First-principles data

We ran HSE06 on Al2As5B2Ga2P (No. 5) and found that its GaAlBP3–GaAlBAs3 mixing energy (Imm2 endmembers as reference) is 8.445 meV/atom.

When AgO2Rb (No. 63) is calculated with vdW-DF-C09, the calculated maximum gap around the Fermi energy is 1.096 eV and the calculated HOMO-LUMO energy gap ΔEHL is 1.096 eV.

We ran vdW-DF-cx on Pt substituting for Ni (14-fold site) in Ni2Ge (P63/mmc) (1 in 24) (remark: doubtful: it includes the strain energy of another functional's geometry) and found that its energy of substitution is 0.1 eV.

When neutral H in an interstitial position (H_i) in C5Si3Ti2 (No. 44) (50-atom cell, chemical potentials of the pure elements) is calculated with LDA (remark: doubtful: it includes the strain energy of another functional's geometry), the E_form is 0.1 eV.

When the (100) face of AsBa2HgSb (No. 11) (15.3 Å slab) is calculated with optB88-vdW, the CBM depth below vacuum is 2.8 eV.

When a (110) surface slab of CaLa (parent-cubic {100} orientation, thickness of about 10 Å, with replacement of the outermost calcium by lithium) is calculated with optB88-vdW, the workfunction is 2.3 eV.

We ran r2SCAN+D4+SOC on Br4CsCu2Li (No. 23) and found that its hole eff. mass (directional harmonic avg.) is 1.953 m_0.

When BrClH4La2 (No. 10) is calculated with rev-vdW-DF2 (remark: doubtful: two programs disagree under rev-vdW-DF2), the electron band mass is 2.81 m_0.

When a substitutional I impurity at the S site (I_S) (site 3 of 5) in a sheet of Mo3S5Te (1 out of 15) is calculated with HSE06 (remark: doubtful), the calculated maximum gap around the Fermi energy is 0.826 eV and the calculated HOMO-LUMO energy gap ΔEHL is 0.826 eV.

We ran PET-OMat-S (machine-learned potential) on the (001) face of Ir2V (No. 141) (17.3 Å slab) and found that its specific surface energy is 3.2 J m-2.

We ran PBEsol on the (010) face of Bi2CaO4 (No. 12) (8.8 Å slab) and found that its CBM depth below vacuum is 2.9 eV.

We ran r2SCAN+SOC on the (110) face of IrMgZn (No. 107) (13.3 Å slab) and found that its workfunction is 4.4 eV.

When Hf4S3Se3Te2 (No. 156) is calculated with r2SCAN+D3(BJ), the lattice parameter a is 3.745 Å and the lattice parameter c is 25.00 Å.

We ran GW (G0W0@r2SCAN) on MnPdO4 (P21/c) and found that its calculated maximum gap around the Fermi energy is 0.976 eV and its calculated HOMO-LUMO energy gap ΔEHL is 0.976 eV.

We ran SevenNet-0 (machine-learned potential) on the (100) face of GeTaY (No. 129) (6.0 Å slab) and found that its specific surface energy is 1.5 J m-2.

We ran HSE06 on Au substituting for Pd in a sheet of PdGeS3 (1 in 4) (remark: doubtful) and found that its workfunction is 5.1 eV.

When a neutral Cu-on-Mg antisite in KMgCuS2 (P2/c) (40-atom cell) is calculated with RS-DDH, the calculated HOMO-LUMO energy gap ΔEHL is 2.148 eV, the total spin magnetic moment of the cell is 1 Bohr magnetons and the max. atomic spin moment ms is 0.432 Bohr magnetons.

We ran SevenNet-0+D3(BJ) (machine-learned potential) on the (010) face of InLiMgO3 (No. 44) (10.7 Å slab) and found that its specific surface energy is 1.2 J m-2.

When a substitutional Si impurity at the Bi site (Si_Bi) in BiGeTe3 (No. 11) (doped with 25% silicon) is calculated with rVV10, the density of states within about 0.4 eV of the Fermi energy is 0.628 states/eV per atom.

We ran rVV10 on Nb2S4Se4SnTi (No. 12) and found that its density of states within about 0.4 eV of the Fermi energy is 0.433 states/eV per atom and its NbSnS2Se2–NbTiS2Se2 mixing energy (P-3m1 endmembers as reference) is 20.94 meV/atom.

We ran r2SCAN on the neutral Zr self-interstitial (Zr_i) in Rh3TiZr2 (No. 71) (supercell size: 36 atoms) and found that its greatest distance moved by any host atom is 1.276 Å.

We ran r2SCAN on a substitutional Ba impurity at the La site (Ba_La) (14-fold site) in Al3GaLa3 (No. 2) (1 out of 12) (remark: doubtful: the cells may differ in a second way, such as a distortion that only some of them made, so their differences needn't come from the stated change) and found that its energy of substitution is 0.8 eV.

When CTa (No. 139) ((001) biaxial strain, ε∥ = -1.6%) is calculated with r2SCAN+rVV10, the density of states within about 0.4 eV of the Fermi energy is 0.282 states/eV per atom.

We ran HISS+SOC on neutral Ar in an interstitial position (Ar_i) in GeIO6Rb (No. 149) (supercell size: 27 atoms) and found that its calculated maximum gap around the Fermi energy is 5.711 eV and its calculated HOMO-LUMO energy gap ΔEHL is 5.711 eV.

When NiTi (Pnma) is calculated with r2SCAN, the density of states within about 0.4 eV of the Fermi energy is 0.865 states/eV per atom.

We ran r2SCAN on AsCuGeS (No. 160) and found that its density of states within about 0.2 eV of the Fermi energy is 0.050 states/eV per atom.

When a substitutional Sn impurity at the In site (Sn_In) in Hf6In2S (No. 225) (1 out of 8) is calculated with PBEsol (remark: doubtful), the energy of substitution is -0.1 eV.

We ran PBEsol on Pd substituting for Co in Heusler HfCo2Sn (Fm-3m) (1 in 16) and found that its density of states within about 0.4 eV of the Fermi energy is 0.588 states/eV per atom, its spin polarisation in the vicinity of the Fermi level is -19.26 %, its total spin magnetic moment of the cell is 14.03 Bohr magnetons and its max. atomic spin moment ms is 1.058 Bohr magnetons.

We ran HSE06 on Bi substituting for Ta (site 3 of 3) in Ta3Nb4N7 (P3m1) (16.7% Bi) and found that its calculated HOMO-LUMO energy gap ΔEHL is 0.000 eV, its total spin magnetic moment of the cell is 0.006 Bohr magnetons and its max. atomic spin moment ms is 0.008 Bohr magnetons.

When CuIrO5Sr (No. 15) is calculated with BEEF-vdW, the density of states within about 0.4 eV of the Fermi energy is 0.691 states/eV per atom, the spin polarisation in the vicinity of the Fermi level is 4.56 % and the max. atomic spin moment ms is 0.393 Bohr magnetons.

We ran r2SCAN+D4 on the (100) face of Cd3Mg2Se2Te3 (No. 119) (8.9 Å slab) and found that its specific surface energy is 0.4 J m-2.

When Sn substituting for In (12-fold site) in Ag7Cu2In3 (Pm) (1 in 9) is calculated with r2SCAN (remark: doubtful: the cells may differ in a second way, such as a distortion that only some of them made, so their differences needn't come from the stated change), the lattice parameter a is 4.959 Å, the cell parameter along the b axis is 9.340 Å, the lattice parameter c is 5.202 Å, the average bond length at the dopant site (12 nearest neighbors) is 3.015 Å and the change in average atomic volume is 0.925 %.